Calculated properties

Compound, Functional, Remark, Result
"Cl interstitial defect in amorphous InGaZnO4, cooling rate = 3 K/ps", HSE06, a learned potential made the glass; not checked against measurements; a lower hop is often missed; one hop doesn't show how mobile it is, "std. dev. over sites of the minimum single-hop Cl migration energy, charge state -1 0.49 eV"
interstitial H in amorphous In-Ge-O with an In/Ge atomic ratio of 5/1, HISS, a learned potential made the glass; not checked against measurements; only 5 of 18 sites gave a value; in r2SCAN it would probably ionise first at some sites, "standard deviation among sites of the lowest single-hop barrier for hydrogen hopping from a metal to a hydroxyl, charge state -1 0.33 eV"
an O vacancy in amorphous Sn-Zn oxide (Sn:Zn = 2:1), HISS, a learned potential made the glass; not checked against measurements, "standard deviation across sites of the minimum activation energy for a single vacancy jump, in the +2 charge state 0.60 eV"
interstitial H in amorphous In-Si-O with an In/Si atomic ratio of 14/1, HISS, a learned potential made the glass; not checked against measurements, "standard deviation over sites of the lowest single-hop barrier for proton transfer to another O, charge +1 0.16 eV"
F_i in a-In-Ga-Zn-O (In:Ga:Zn = 5:1:3), HSE06 (relaxed in HSE06), a learned potential made the glass; not checked against measurements; a lower hop is often missed; one hop doesn't show how mobile it is, "std. dev. over sites of the minimum single-hop F migration energy, charge state -1 0.36 eV"
amorphous indium zinc oxide (1:3 In:Zn) with one O replaced by Cl, DD-PBE0, a learned potential made the glass; not checked against measurements; a lower hop is often missed; one hop doesn't show how mobile it is, "std. dev. over sites of the minimum single-hop Cl migration energy, charge state +1 0.84 eV"
amorphous indium gallium oxide (3:1 In:Ga) with one O replaced by Cl, r2SCAN, a learned potential made the glass; not checked against measurements; a lower hop is often missed; one hop doesn't show how mobile it is, "std. dev. over sites of the minimum single-hop Cl migration energy, charge state +1 0.51 eV"